Computed values

SnZnSeTe (R3m), neutral Te-on-Sn antisite, 28-atom cell, from the pure elements
functional: PBE+D3(BJ)
defect formation energy: 1.21 eV

W2Ge3 (#139), neutral Ge-on-W antisite, Ge-rich case, periodic cell with 25 atoms
functional: DFT-PBEsol
defect formation energy: 1.98 eV

LiZrNbCu (Pmm2), neutral Nb-on-Li antisite (next to 2 Cu, 2 Li, 6 Nb and 1 Zr), 32-atom cell, from the pure elements
functional: DFT-PBE
defect formation energy: 0.34 eV

MoW2Ge2Si4 (#8), neutral N in an interstitial position, 27-atom cell, chemical potentials of the pure elements
functional: PET-OMat-S (machine-learned potential)
defect formation energy: 2.61 eV

InGaN2 (R3m), neutral N vacancy (next to 3 Ga and 1 In), 28-atom cell, from the pure elements
functional: DFT-PBEsol
defect formation energy: 2.53 eV

ordered GaSe0.5S0.5 (#164), neutral Ga-on-Se antisite, 32-atom cell, chemical potentials of the pure elements
functional: PBE+D3(BJ)
defect formation energy: 2.93 eV

Sc2Y2Si3 (#187), neutral Si interstitial, 28-atom cell, chemical potentials of the pure elements
functional: PET-OMAD-S (machine-learned potential)
defect formation energy: -1.58 eV

layered hexagonal aluminum nitride, neutral Li in an interstitial position, N-rich case, periodic cell with 32 atoms
functional: MACE-MPA-0 (machine-learned potential)
defect formation energy: 1.24 eV

Sn3Zn2O8 (#186), neutral Zn vacancy defect (4-fold site), 26-atom cell, chemical potentials of the pure elements
functional: DFT-PBEsol
defect formation energy: 5.64 eV

ordered Sn0.5Ge0.25Si0.25O2 (#82), neutral Si-on-Sn antisite (8-fold site), 24-atom cell, chemical potentials of the pure elements
functional: BLYP
remark: doubtful: it includes the strain energy of another functional's geometry
defect formation energy: -1.01 eV

CdHg3Zn2Te6 (P1), neutral Hg-on-Zn antisite (site 2 of 2), 24-atom cell, from the pure elements
functional: DFT-PBEsol
defect formation energy: 0.48 eV

AlTi3N4 (#156), neutral N vacancy defect (site 3 of 4), 32-atom cell, chemical potentials of the pure elements
functional: DFT-PBEsol
defect formation energy: 4.23 eV

GeSi7 (P1), neutral Si vacancy (site 3 of 7), 32-atom cell, Ge-rich
functional: DFT-PBE
remark: doubtful: it includes the strain energy of another functional's geometry
defect formation energy: 2.69 eV

BiSbSeTe2, neutral Te vacancy (next to 2 Bi and 1 Sb) in a sheet, 20-atom cell, from the pure elements
functional: PET-OMat-S (machine-learned potential)
defect formation energy: 1.47 eV

ordered Ga0.5In0.5Sb (#156), neutral In vacancy defect, 36-atom cell, chemical potentials of the pure elements
functional: DFT-PBE
remark: doubtful: it includes the strain energy of another functional's geometry
defect formation energy: 0.65 eV

L12 PtNi3 (Pm-3m), neutral Ni vacancy, 32-atom cell, Ni-rich
functional: MACE-MPA-0 (machine-learned potential)
defect formation energy: 1.33 eV

Li4PbSe2I2 (P4/mmm), neutral Pb-on-I antisite (4-fold site), 36-atom cell, from the pure elements
functional: DFT-PBE
defect formation energy: 2.50 eV

ordered Mg0.75Zn0.25O (#221), neutral Zn vacancy defect, 32-atom cell, chemical potentials of the pure elements
functional: SevenNet-0+D3(BJ) (machine-learned potential)
defect formation energy: 4.49 eV

B19 PtTi (#51), neutral Pt vacancy defect, Ti-rich case, periodic cell with 32 atoms
functional: DFT-r2SCAN
defect formation energy: 1.24 eV

ordered HgSe0.5Te0.5 (#160), neutral Te vacancy defect, 28-atom cell, chemical potentials of the pure elements
functional: PBEsol+D3(BJ)
remark: doubtful: it includes the strain energy of another functional's geometry
defect formation energy: 1.81 eV

ordered ZnS0.5Se0.5 (#160), neutral S-on-Se antisite, 28-atom cell, chemical potentials of the pure elements
functional: r2SCAN+rVV10
remark: doubtful: it includes the strain energy of another functional's geometry
defect formation energy: -0.38 eV

ordered Sn0.2Si0.8C (#156), neutral Si vacancy defect (site 4 of 4), 30-atom cell, chemical potentials of the pure elements
functional: DFT-PBEsol
defect formation energy: 7.75 eV

S (P3121), neutral S vacancy, 24-atom cell, from the pure elements
functional: PBE+D3(BJ)
remark: doubtful: it includes the strain energy of another functional's geometry
defect formation energy: 1.26 eV

Ti2HfBa3O9 (#25), neutral O vacancy defect (site 3 of 6), 30-atom cell, chemical potentials of the pure elements
functional: MACE-MPA-0+D3(BJ) (machine-learned potential)
defect formation energy: 5.36 eV

BiSbS3 (#2), neutral S-on-Sb antisite, 30-atom cell, chemical potentials of the pure elements
functional: PBE+D3(BJ)
defect formation energy: 1.47 eV

Hf2N2ClBr (R3m), neutral N vacancy (site 2 of 2), 24-atom cell, from the pure elements
functional: SevenNet-0+D3(BJ) (machine-learned potential)
defect formation energy: 4.09 eV

Ni2YLaC4 (#25), neutral Y vacancy defect, 32-atom cell, chemical potentials of the pure elements
functional: DFT-PBE
defect formation energy: 2.94 eV

Ge3Bi2Te6 (#8), neutral Te vacancy defect (site 2 of 6), 33-atom cell, chemical potentials of the pure elements
functional: rVV10
defect formation energy: 1.96 eV

ordered GeS0.5Se0.25Te0.25 (#6), neutral S vacancy defect (site 1 of 2), 32-atom cell, chemical potentials of the pure elements
functional: rVV10
defect formation energy: 2.45 eV

ordered Zr0.5Ti0.5Si2 (#38), neutral Zr-on-Ti antisite, 30-atom cell, chemical potentials of the pure elements
functional: DFT-PBE
defect formation energy: -0.17 eV

In4N2PSb (#1), neutral P vacancy defect, 32-atom cell, chemical potentials of the pure elements
functional: MACE-MPA-0 (machine-learned potential)
defect formation energy: 0.34 eV

ordered RuCl1.5Br1.5 (#38), neutral Ru-on-Cl antisite (site 1 of 2), 32-atom cell, chemical potentials of the pure elements
functional: DFT (LDA)
remark: doubtful: it includes the strain energy of another functional's geometry
defect formation energy: 5.16 eV